| crystal | symmetry | functional | mean α_L (100 K) [10⁻⁶/K] | mean α_L (200 K) [10⁻⁶/K] | mean α_L (300 K) [10⁻⁶/K] | mean α_L (400 K) [10⁻⁶/K] | mean α_L (500 K) [10⁻⁶/K] | mean α_L (700 K) [10⁻⁶/K] |
|---|---|---|---|---|---|---|---|---|
| Fe3Co3Si2 | R3m | r2SCAN | 3.4 | 7.1 | 8.4 | 9.0 | 9.3 | 9.6 |